First-principles data

Cu2Ga4VZr (P4mm, #99), -3% uniaxial strain parallel to [100] / r²SCAN / density of states within about 0.2 eV of the Fermi energy: 0.522 states/eV per atom / total energy per atom referenced to zero strain: 6.364 meV/atom / tension-positive uniaxial stress: -4.330 GPa
Ca3Ga2O6 (I4/mmm, #139), -2% uniaxial strain parallel to [100] / PBEsol+D3 / calculated E_g (direct): 2.367 eV
ScSe4 (P4/mcc, #124) / HSE12s / calculated energy gap: 0.00 eV
BrCN (Pmmn, #59), at p = 1.5 GPa / r2SCAN+D3(BJ) / mean atomic volume: 19.3 Å³ per atom
AgCo4Ni3 (P3m1), -2.25% biaxial strain in the (0001) plane / MACE-MPA-0 (machine-learned potential) / mean atomic volume: 11.5 Å³ per atom
Lu3PtRh2 (P4/mmm, #123) / WC / calculated energy gap: 0.00 eV
Al3Co3MoTi (P-4m2, #115) / WC / density of states within about 0.2 eV of the Fermi energy: 0.697 states/eV per atom
BiFeO4 (I41/a, #88), at p = 6 GPa / HSE06 (remark: doubtful: the run may have ended in a false, metastable or unconverged electronic or spin state) / calculated energy gap: 0.00 eV